Simulation summary

Within r2SCAN+U, Y2AgNiO5 in Pna21 is found to have a formation enthalpy of -2.43 eV/atom.